Computed values

Calculations on a neutral Sn vacancy (VSn) in Mg2HfSnO6 in R3 (supercell of 40 atoms) with DFT-PBEsol yield a total spin magnetic moment of the cell of 4 μ_B and a largest on-site spin moment of 0.587 μ_B. With HISS, we obtain for vanadium-site Nb (Nb_V) in α-Sr2VO4 in I4/mmm (on 1 of 5 sublattice sites) a total spin magnetic moment of the cell of 5 μ_B and a largest on-site spin moment of 1.041 μ_B. Calculations on a neutral Sr vacancy in Sr2RuAlO6 in Fm-3m (40-atom cell) with revTPSS (remark: not the ground state; doubtful: the moment doesn't fit the electron count, so bands are partly filled on this k-mesh) yield a total spin magnetic moment of the cell of 9.689 μ_B and a largest on-site spin moment of 1.520 μ_B. Calculations on a neutral Mn self-interstitial (Mn_i) in SrMnTeO6 in P312 (supercell of 27 atoms) with DFT-r2SCAN yield a total spin magnetic moment of the cell of 16 μ_B and a largest on-site spin moment of 4.075 μ_B. With vdW-DF2, we obtain for a neutral H interstitial defect (H_i) in K2NiBr5 in I4mm (supercell of 32 atoms) a total spin magnetic moment of the cell of 3 μ_B and a largest on-site spin moment of 0.574 μ_B. Calculations on a neutral Pd vacancy (VPd) in MgPdCuO4 in Imma (supercell of 28 atoms) with r2SCAN+D3(BJ)-ATM yield a total spin magnetic moment of the cell of 8 μ_B and a largest on-site spin moment of 1.002 μ_B. With DFT-HSE06, we obtain for Nb substituting for U in Ba2UCoO6 in Fm-3m (1 in 4) a total spin magnetic moment of the cell of 9 μ_B and a largest on-site spin moment of 2.662 μ_B. Calculations on S-site As (AsS) in KHS (potassium hydrogen sulfide) in Cmcm (on 1 of 8 sublattice sites) with DFT-PBEsol yield a total spin magnetic moment of the cell of 1 μ_B and a largest on-site spin moment of 0.289 μ_B.